First-principles data

r2SCAN meta-GGA run on VWTaC3 (No. 156), (11-20) face, 7.6 Å slab finished: density of states within about 0.2 eV of the Fermi energy = 0.424 states/eV per atom
r2SCAN meta-GGA run on Nb5Mn4Ru (No. 123), (1 1 0) face, 6.5 Å slab finished: density of states within about 0.2 eV of the Fermi energy = 0.755 states/eV per atom, spin polarization near the Fermi level = -17.31 %, highest spin moment of any atom = 3.129 μB